Calculated properties

atomic Cl adsorbed on α-quartz SiO2(0001) with 9.7 geminal silanols per nm², coverage 0.70 per nm²
functional: r2SCAN+rVV10
shortest bond length between an Cl atom of the adsorbate and an O atom of the surface: 2.40 angstrom
shortest hydrogen bond donated by surface O-H groups, H···Cl distance: 2.14 angstrom